Simulation summary

CuAuGa2Se4 [I-4] was studied in r2SCAN, where its energy separation between the two highest valence bands equals 0.04 eV. NbNi₂Ir [Pmmn] was studied in r2SCAN, where its minimum Ni–Ir interatomic distance equals 2.55 angstrom and its minimum Nb–Ni interatomic distance equals 2.65 angstrom. BiTcO₄F [C2/m] was studied in r2SCAN, where its E_hull equals 66 meV atom⁻¹, its cohesive energy E_c equals 4.59 eV/atom, its crystallographic density D_x equals 5.43 g/cm3 and its DFT+SOC formation energy equals -1.547 eV/atom. Within r2SCAN, Sc₆Ge₂BiSe₃ [C2/m] is found to have a computed VBM–CBM gap of 0.00 eV. Within r2SCAN+rVV10, Rb₄Pm₃TmS₈ [R3̄m] is found to have an in-plane (ab) electron effective mass of 0.58 m₀ and an electron effective mass m_e* along the c direction of 0.80 m₀. Within r2SCAN+rVV10, Ba₆Sb₃O₂ [I4/mmm] is found to have an electron occupation of the 5p subshell per barium atom of 5.9, a normalized first moment of the occupied Ba 5p projected density of states about E_F of -12.68 eV, an electron occupation of the 5s subshell per antimony atom of 1.8, a normalized first moment of the occupied Sb 5s projected density of states about E_F of -7.53 eV, an electron occupation of the 5p subshell per antimony atom of 4.7 and a normalized first moment of the occupied Sb 5p projected density of states about E_F of -0.61 eV. Within r2SCAN+U+rVV10, KTl₂VCl₆ [R3̄] is found to have an effective valence band density of states (300 K) of 5.5e+20 per cm³, a ΔE to next VB (same spin) of 0.00 eV and a magnitude of the VBM offset between spin channels of 0.63 eV. Au₂Zn₄Ga [C2/m] was studied in r2SCAN, where its partial DOS of Au 5d states at E_F per eV and Au atom equals 0.056, its partial DOS of Zn 3d states at E_F per eV and Zn atom equals 0.006, its partial DOS of Ga 4s states at E_F per eV and Ga atom equals 0.081 and its partial DOS of Ga 4p states at E_F per eV and Ga atom equals 0.42. Within r2SCAN, WPt2Ge3 [Pmc21] is found to have a minimum Pt–Ge interatomic distance of 2.47 angstrom and a minimum W–Ge interatomic distance of 2.59 angstrom. InUBr5 [C2/c] was studied in HSE06, where its max. abs. magnetic moment per U atom (within atomic spheres) equals 1.94 μ_B. Within HSE06, caesium hexafluorophosphate [R3̄m] is found to have a computed VBM–CBM gap of 9.91 eV. C₁₅H₁₃Br₂ClN₂O₃ [P1̄] was studied in r2SCAN+rVV10, where its electron effective mass along a direction 19° from [001] equals 1.3 m₀, its m_e* at 20° from the (010) plane normal equals 7.6 m₀ and its conduction-band effective mass 7° off the bc-plane normal equals 45 m₀.